Computed values

When an N atom (in C2H6N; bonded to 2 C, and to Ge of the surface) of the adsorbed product of the step Hf(NMe2)4 → Hf(NMe2)3* + NMe2* on bare Ge(100), with buckled dimers (p(2×2)) (coverage 0.78 per nm²) is calculated with HSE06 ΔSCF on r2SCAN+rVV10 geometries (remark: not checked against measurements; the product may have lower forms), the N 1s BE shift from N attached to 2 C and one Hf in TDMAHf vapor is -0.47 eV.
We ran PBEsol ΔSCF on r2SCAN geometries on the P_Si–N_i pair in 4H-silicon carbide (No. 186) (4H polytype, charge 0, on the Si site with 4 C at 1.89 to 1.90 Å, atom: N with 1 C at 1.42 Å, 1 P at 1.57 Å and 1 Si at 1.98 Å, part of the defect) (remark: such values missed their lab check) and found that its N 1s BE shift referenced to the nitrogen-on-carbon defect with charge +1 is -1.68 eV.
When an N atom (in C4H12NSi; bonded to 2 C and Si) of the adsorbed product of the step Si-H* + SiH2(NEt2)2 → Si-SiH2(NEt2)* + HNEt2 on Si(100)-(2×1) with two H atoms per dimer, one at each end (at a coverage of 0.85/nm²) is calculated with PBEsol ΔSCF on r2SCAN+rVV10 geometries (remark: not checked against measurements; the product may have lower forms), the core-level N 1s binding-energy shift (relative to N bonded to 2 C and Si in gaseous SiH2(NEt2)2) is -0.75 eV.
We ran PBEsol ΔSCF on r2SCAN geometries on the N_S–N_S pair in 2H-tungsten disulfide (2H polytype, at the measured lattice, charge 0, atom: N with 3 W at 2.01 to 2.02 Å, part of the defect) (remark: such values missed their lab check) and found that its N 1s BE shift referenced to the nitrogen-on-sulfur defect with charge -1 is 0.52 eV.
We ran r2SCAN ΔSCF on r2SCAN+rVV10 geometries on an N atom (bonded to 2 C and Hf; one of 2 alike) of intact adsorbed Hf(NMe2)4 on hydroxylated monoclinic HfO2(-111), with 2.3 terminal OH and 2.3 bridging OH per nm² (coverage 0.76 per nm²) (remark: not checked against measurements; at best metastable, as a reacted form is lower) and found that its N 1s BE shift from N attached to 2 C and one Hf in TDMAHf vapor is -0.34 eV, its initial-state contribution to the N 1s core-level shift relative to N bonded to 2 C and Hf in gas-phase Hf(NMe2)4 is 0.57 eV and its N 1s final-state shift referenced to N bonded to 2 C and Hf in gaseous TDMAHf is -0.91 eV.
We ran RPBE ΔSCF on r2SCAN+rVV10 geometries on an N atom (in C6H18HfN3; bonded to 2 C and Hf; accepting an H bond from N; one of 3 alike) of the adsorbed product of the step N-H* + Hf(NMe2)4 → N-Hf(NMe2)3* + HNMe2 on TiN(111), with a full layer of NH in the places of the next N (coverage 1.08 per nm²) (remark: not checked against measurements; an idealized termination; the product may have lower forms; the hole is probably overscreened in this small cell) and found that its N 1s core-level shift relative to N bonded to 2 C and Hf in gas-phase Hf(NMe2)4 (adsorbate-free surface's work function added) is -2.57 eV.
We ran PBEsol ΔSCF on r2SCAN+rVV10 geometries on an N atom (in C9H24HfN3; bonded to 2 C and Hf, and to In of the surface) of the adsorbed product of the step O-H* + Hf(NEtMe)4 → O-Hf(NEtMe)3* + HNEtMe on hydroxylated (111) surface of bixbyite-type In2O3 with a bridging OH coverage of 3.4 nm⁻² (at a coverage of 0.56/nm²) (remark: not checked against measurements; the product may have lower forms) and found that its nitrogen 1s core-level shift (CLS) from the N site with 2 C and one Hf as nearest neighbours in an isolated Hf(NEtMe)4 molecule is -0.70 eV.
We ran HSE06 ΔSCF on r2SCAN+rVV10 geometries on an N atom (in C7H11NZr; bonded to 2 C and Zr; accepting an H bond from O) of the adsorbed product of the step O-Zr(C5H5)(NMe2)2* + H → O-Zr(C5H5)(NMe2)* + HNMe2 (earlier: ZrCp(NMe2)3 binds at O-H and loses NMe2 as HNMe2) on (101) surface of α-cristobalite SiO2 with a single-silanol density of 4.9 nm⁻² (at a coverage of 0.61/nm²) (remark: not checked against measurements; the product may have lower forms) and found that its ΔEB(N 1s) vs. gas-phase CpZr[N(CH3)2]3 (N bonded to 2 C and Zr) is 0.00 eV.
When the N_O–Si_Zr pair in monoclinic zirconia (charge +3, on the O site with 3 Zr at 2.05 to 2.16 Å, atom: N with 2 O at 1.41 to 1.45 Å, 1 Si at 1.82 Å and 1 Zr at 2.57 Å, part of the defect) is calculated with HSE06 ΔSCF on r2SCAN geometries (remark: such values missed their lab check), the N 1s BE shift referenced to the nitrogen-on-oxygen defect with charge -1 is 6.75 eV.
We ran PBEsol ΔSCF on r2SCAN geometries on the B_Ga–V_N pair in wurtzite gallium nitride (charge +3, atom: N with 1 B at 1.52 Å and 3 Ga at 2.03 to 2.06 Å, 1.5 Å from the defect) (remark: such values missed their lab check) and found that its N 1s core-level shift relative to the perfect crystal is 1.51 eV.
We ran PBEsol ΔSCF on r2SCAN geometries on the O_i–O_i pair in β-silicon nitride (charge 0, on the N site with 3 Si at 1.73 to 1.74 Å, atom: N with 1 N at 1.25 Å and 1 Si at 1.72 Å, part of the defect) (remark: such values missed their lab check; less sure, as charge may have moved towards the hole) and found that its ΔEB(N 1s) relative to the perfect-crystal N site average is 1.00 eV.
We ran r2SCAN ΔSCF on r2SCAN+rVV10 geometries on a surface N atom (bonded to 4 Al; 2.5 Å below the surface's top heavy atom; one of 5 alike) of AlN(0001) with a 3:4 ratio of adsorbed F to top-layer Al (remark: its lab check passed, but had no case like this; the slab has an unscreened polarization field; the slab's own field lowers the top's lines by roughly 0.55 eV against the substrate's) and found that its N 1s CLS relative to the substrate component is -0.45 eV and its N 1s core-level shift excluding final-state screening, relative to the same line of the substrate is -0.73 eV.
When an N atom (bonded to 2 C, and to Cu of the surface) of intact adsorbed imidazole on clean (111) surface of copper (at a coverage of 1.14/nm²) is calculated with RPBE ΔSCF on r2SCAN+rVV10 geometries (remark: not checked against measurements; the hole is probably overscreened in this small cell), the core-level N 1s binding-energy shift (relative to N bonded to 2 C in gaseous imidazole, after adding the adsorbate-free surface's work function) is 0.01 eV.
We ran PBEsol ΔSCF on r2SCAN+rVV10 geometries on an N atom (in C6H18HfN3; bonded to 2 C and Hf; one of 2 alike) of the adsorbed product of the step O-H* + Hf(NMe2)4 → O-Hf(NMe2)3* + HNMe2 on hydroxylated β-Ga2O3(010), with 5.8 terminal OH and 5.8 bridging OH per nm² (coverage 0.73 per nm²) (remark: not checked against measurements; the product may have lower forms) and found that its N 1s BE shift from N attached to 2 C and one Hf in TDMAHf vapor is -0.92 eV.
We ran PBEsol ΔSCF on r2SCAN+rVV10 geometries on an N atom (bonded to 2 C and Mo) of intact adsorbed Mo(NMe2)4 on clean (0001) surface of ruthenium (at a coverage of 0.99/nm²) (remark: not checked against measurements; the hole is probably overscreened in this small cell; a charge-transfer final state, so the main line may lie higher) and found that its core-level N 1s binding-energy shift (relative to N bonded to 2 C and Mo in gaseous Mo(NMe2)4, after adding the adsorbate-free surface's work function) is -0.13 eV.
When an N atom (bonded to 3 Si at 1.71 to 1.74 Å; 1.7 Å from the defect's centre; 0.4 Å into the amorphous Si3N4 from the interface) at a Si dangling bond (backed by three N) (charge +1; 2.0 Å into the amorphous Si3N4 from the interface) in a stack of atomistic model 2 of a layer of SiO2 on top of Si3N4 is calculated with PBEsol ΔSCF on HSE06 geometries (remark: atoms' shifts narrowly missed their lab check; one small model of the interface), the N 1s core-level shift with respect to the mean binding energy in the interior of a-Si3N4 without the defect is 1.56 eV, the initial-state contribution to the N 1s core-level shift relative to the mean line position inside defect-free amorphous Si3N4 is 1.32 eV and the N 1s binding energy shift arising from final-state effects, relative to the average line inside the amorphous Si3N4 in the absence of the defect is 0.24 eV.
When an N atom (bonded to 2 C and Zr) of intact adsorbed Zr(NMe2)4 on bare CoSi2(111), ending in a Si-Co-Si trilayer (coverage 0.91 per nm²) is calculated with PBEsol ΔSCF on r2SCAN+rVV10 geometries (remark: not checked against measurements; the hole is probably overscreened in this small cell), the shift in nitrogen 1s binding energy from that of nitrogen bonded to 2 C and Zr in gaseous tetrakis(dimethylamino)zirconium, after addition of the adsorbate-free surface's work function is 0.45 eV.
We ran r2SCAN ΔSCF on HSE06 geometries on an N atom (bonded to 1 H at 1.02 Å and 2 Si at 1.74 to 1.75 Å; 2.1 Å from the defect's centre; 2.0 Å into the amorphous Si3N4 from the interface at the Ga face (0001) of GaN) at an N vacancy (charge +1; 3.7 Å into the amorphous Si3N4 from the interface at the Ga face (0001) of GaN) in a stack of GaN capped with Si3N4 on its polar surfaces (remark: atoms' shifts narrowly missed their lab check; one small model of the interface; includes a wider rearrangement of the stack; includes this model's interface dipole) and found that its N 1s binding energy shift referenced to the average in the interior of defect-free GaN is 0.91 eV.
We ran PBEsol ΔSCF on r2SCAN geometries on the N_O–N_O pair in α-alumina (charge 0, atom: N with 1 N at 1.72 Å and 4 Al at 1.89 to 2.18 Å, part of the defect) (remark: such values missed their lab check) and found that its N 1s BE shift referenced to the nitrogen-on-oxygen defect with charge -1 is 2.91 eV.
We ran HSE06 ΔSCF on an N atom (bonded to 1 H at 1.04 Å, 2 Si at 1.78 to 1.89 Å and 1 Ga at 2.19 Å; 3.2 Å from the defect's centre; 1.5 Å into the amorphous Si3N4 from the interface at the metal face (0001) of Al0.25Ga0.75N) at interstitial H (charge +1; 1.5 Å into the amorphous Si3N4 from the interface at the metal face (0001) of Al0.25Ga0.75N) in a stack of Al0.25Ga0.75N capped with Si3N4 on its polar surfaces (remark: atoms' shifts narrowly missed their lab check; one small model of the interface) and found that its N 1s CLS vs. the same atom with the defect absent is 0.36 eV.
When an N atom (in C6H18HfN3; bonded to 2 C and Hf; one of 2 alike) of the adsorbed product of the step Hf(NMe2)4 → Hf(NMe2)3* + NMe2* on clean InP(110) slab (at a coverage of 0.68/nm²) is calculated with HSE06 ΔSCF on r2SCAN+rVV10 geometries (remark: not checked against measurements; the product may have lower forms), the N 1s BE shift from N attached to 2 C and one Hf in TDMAHf vapor is 0.21 eV.
We ran r2SCAN ΔSCF on r2SCAN+rVV10 geometries on an N atom (bonded to 2 C and Si, and to Ti of the surface) of intact adsorbed SiMe2(NMe2)2 on clean C54 TiSi2(001) surface (at a coverage of 0.64/nm²) (remark: not checked against measurements; the thin slab distorts; the surface is metastable, as it has a lower form; the hole is probably overscreened in this small cell) and found that its binding-energy shift ΔEB of the N 1s level from that of N bound to 2 C and Si in gaseous (CH3)2Si[N(CH3)2]2 after addition of the adsorbate-free surface's work function φ is 0.07 eV and its final-state (screening) part of the N 1s shift (relative to N bonded to 2 C and Si in gaseous SiMe2(NMe2)2, after adding the adsorbate-free surface's work function) is -2.08 eV.
We ran r2SCAN ΔSCF on r2SCAN+rVV10 geometries on an N atom (bonded to H and 2 C) of intact adsorbed imidazole on O-covered Mo(110) (0.50 ML, threefold sites, 2×1) (at a coverage of 0.89/nm²) (remark: not checked against measurements; at best metastable, as a reacted form is lower) and found that its core-level N 1s binding-energy shift (relative to N bonded to H and 2 C in gaseous imidazole, after adding the adsorbate-free surface's work function) is -0.37 eV, its initial-state part of the N 1s shift (relative to N bonded to H and 2 C in gaseous imidazole, after adding the adsorbate-free surface's work function) is 2.32 eV and its final-state (screening) part of the N 1s shift (relative to N bonded to H and 2 C in gaseous imidazole, after adding the adsorbate-free surface's work function) is -2.69 eV.
We ran PBEsol ΔSCF on r2SCAN geometries on the point defect Ti_B in c-boron nitride (charge +1, atom: N with 3 B at 1.55 Å and 1 Ti at 1.81 Å, 1.8 Å from the defect) (remark: such values missed their lab check) and found that its N 1s core-level shift relative to the perfect crystal is 0.24 eV.
We ran r2SCAN ΔSCF on an N atom (bonded to 5 Ti at 2.03 to 2.27 Å; 3.1 Å from the defect's centre; in the electrode's outer plane) at interstitial O (1.8 Å into the monoclinic ZrO2(010) from the electrode's outer plane) in a stack of (010)-oriented monoclinic ZrO2 between two (001)-oriented TiN electrodes with O added at an areal density of 5.5 nm⁻² (remark: atoms' shifts narrowly missed their lab check; one small model of the interface; includes a wider rearrangement of the stack) and found that its N 1s CLS vs. the same atom with the defect absent is -0.17 eV.
We ran RPBE ΔSCF on r2SCAN+rVV10 geometries on an N atom (in C8H23N4Zr; bonded to 2 C and Zr) of reacted Zr(NMe2)4 (split into C8H23N4Zr (on W) and H (on W)) on bare W(110) (coverage 0.88 per nm²) (remark: not checked against measurements; other products may be lower; the hole is probably overscreened in this small cell; a charge-transfer final state, so the main line may lie higher) and found that its shift in nitrogen 1s binding energy from that of nitrogen bonded to 2 C and Zr in gaseous tetrakis(dimethylamino)zirconium, after addition of the adsorbate-free surface's work function is 0.16 eV.
When an N atom (bonded to 1 Al at 1.90 Å and 3 Ga at 1.95 Å; 0.9 Å into the GaN from the interface at the N face (000-1) of GaN) in a stack of pseudomorphic Al0.5Ga0.5N on GaN(0001) is calculated with r2SCAN ΔSCF on HSE06 geometries (remark: atoms' shifts narrowly missed their lab check; one small model of the interface; the alloy is an ordered stand-in), the nitrogen 1s binding energy minus its average over the interior of the GaN is -0.16 eV.
When an N atom (bonded to 2 H and N) of intact adsorbed N2H4 on bare NiAl(110) (coverage 1.08 per nm²) is calculated with RPBE ΔSCF on r2SCAN+rVV10 geometries (remark: not checked against measurements), the ΔBE(N 1s) vs. N bonded to 2 H and N in N2H4(g) after adding Φ of the adsorbate-free surface is -1.54 eV.
We ran PBEsol ΔSCF on HSE06 geometries on an N atom (bonded to 1 Si at 1.89 Å and 3 Ga at 1.92 to 2.06 Å; 3.0 Å from the defect's centre; 0.3 Å into the GaN from the interface at the N face (000-1) of GaN) at interstitial H (charge +1; 2.5 Å into the GaN from the interface at the N face (000-1) of GaN) in a stack of GaN capped with SiO2 on its polar surfaces (remark: atoms' shifts narrowly missed their lab check; one small model of the interface) and found that its N 1s binding energy shift referenced to the average in the interior of defect-free GaN is 1.15 eV, its ΔE_init(N 1s) relative to the mean binding energy inside defect-free GaN is 1.02 eV and its final-state contribution to the N 1s binding-energy shift relative to the mean line inside defect-free GaN is 0.13 eV.
We ran r2SCAN ΔSCF on r2SCAN+rVV10 geometries on an N atom (bonded to H and 2 C, and to Ir of the surface) of intact adsorbed HNMe2 on Ir(111)-(2×2)-O (θ = 1/4, fcc sites) (at a coverage of 0.98/nm²) (remark: not checked against measurements) and found that its core-level N 1s binding-energy shift (relative to N bonded to H and 2 C in gaseous HNMe2, after adding the adsorbate-free surface's work function) is 0.66 eV, its initial-state part of the N 1s shift (relative to N bonded to H and 2 C in gaseous HNMe2, after adding the adsorbate-free surface's work function) is 3.75 eV and its final-state (screening) part of the N 1s shift (relative to N bonded to H and 2 C in gaseous HNMe2, after adding the adsorbate-free surface's work function) is -3.09 eV.